monoclinic GdZn₃O₄ in P2₁/m, monoclinic by r2SCAN meta-GGA -> average volume per atom 13.1 Å³/atom